Calculated properties

Q: What does r²SCAN+rVV10 give for Mg3I5Cl [P31m]?
A: The formation energy is -1.37 eV/atom.

Q: What does r²SCAN+rVV10 give for CsCuSnBr₆ [No. 1]?
A: The formation energy is -0.96 eV/atom.

Task: estimate the VASP and PySCF (embedded CASSCF) result for Rb₂LiScCl₆ doped with trivalent chromium.
Answer: ²E level 2.371 eV, ⁴T2 absorption 1.496 eV and emission energy 1.175 eV

Q: What does HSE06 give for LuSeCl [No. 59]?
A: The computed band gap is 3.06 eV.

Q: What does our DFT code (PBEsol) give for Si: silicon with 1 B and 2 O added, and 2 Si removed, in charge state −1, structure ff365e?
A: The energy from the start is -1.44 eV.

Q: What does r²SCAN give for interstitial H in TbSc2Ni3Sb3 [Imm2] (remark: 4f moments left out)?
A: The binding energy of one added H atom is -0.89 eV, the volume that one added H atom takes up is 6.6 Å³ and the change of the cell's net moment with one H atom added is 0.00 μB.

Q: What does HSE (33% exact exchange) defect energies in mass action give for ZnTe containing 10^15 Li atoms/cm³, grown at 930 °C and anion richness 1 (0 = anion-poor, 1 = anion-rich) (remark: in holes, at the solubility limit)?
A: The log10 of the doping limit per cm³ is 19.63.

Q: What does HSE06 give for K₂ThS₃ [No. 12]?
A: The computed least direct gap is 3.96 eV.

Task: estimate the PET-MAD result for the (0001) Ca₄Cu₃P₃ surface [No. 160].
Answer: transition-state energy for splitting N2 by a learned potential, which relaxed the structures 1.77 eV, adsorption energy of whole N2 by a learned potential, which relaxed the structures -1.07 eV and energy of N2's fragments side by side by a learned potential, which relaxed the structures 1.71 eV

Q: What does r²SCAN+rVV10 give for the (111) surface of HfBe [Pm-3m]?
A: The work function is 4.04 eV.

Q: What does HSE06 give for Zn₂GaSe₃Br [No. 1]?
A: The computed band gap is 2.81 eV.

Task: estimate the PBE with harmonic solubility and trapping result for H in Rh with 10 ppm Ir at 135 °C and +1 GPa (remark: positive pressure is hydrostatic tension).
Answer: log10 of the apparent Sieverts' constant in mol/(m³ Pa^½) -2.86